First-principles data

crystal, space group, functional, result
Nb3SnH2, Ama2, r²SCAN, first-neighbor distance r(Nb–H) 1.93 angstrom; first-neighbor distance r(Nb–Sn) 3.00 angstrom
PrVO4, I41/amd, r²SCAN, CBM effective mass 1.10 mₑ